Simulation summary

The point defect N_Se in Ba3InSe4Br (I4/mcm) was studied in DD-RSH-CAM, where its charge-state transition level (3+/2+) referenced to the VBM equals 0.76 eV, its charge-state transition level (3+/2+) under the CBM equals 2.96 eV, its charge-state transition level (2+/+) referenced to the VBM equals 1.13 eV, its charge-state transition level (2+/+) under the CBM equals 2.59 eV, its charge-state transition level (+/0) referenced to the VBM equals 1.64 eV and its charge-state transition level (+/0) under the CBM equals 2.08 eV.

Within r2SCAN, C_O-Hf_Zr in monoclinic zirconium(IV) oxide is found to have a charge-state transition level (4+/3+) referenced to the VBM of 1.82 eV, a charge-state transition level (3+/+) referenced to the VBM of 2.19 eV and a charge-state transition level (+/2-) referenced to the VBM of 2.23 eV.

The point defect Fe_Li in Li4SeO5 (C2/c) (site 8f at 0.2 0.34 0.15) was studied in HSE06, where its charge-state transition level (2+/+) referenced to the VBM equals 1.69 eV, its charge-state transition level (2+/+) under the CBM equals 3.12 eV, its charge-state transition level (+/0) referenced to the VBM equals 3.76 eV, its charge-state transition level (+/0) under the CBM equals 1.04 eV, its charge-state transition level (0/-) referenced to the VBM equals 3.86 eV and its charge-state transition level (0/-) under the CBM equals 0.94 eV.

Within HSE06, Cl on S's site next to Re on Mo's site in 2H-MoS2 (P63/mmc) is found to have a charge-state transition level (2+/+) referenced to the VBM of 0.10 eV, a charge-state transition level (2+/+) under the CBM of 1.34 eV, a charge-state transition level (+/0) referenced to the VBM of 0.59 eV and a charge-state transition level (+/0) under the CBM of 0.85 eV.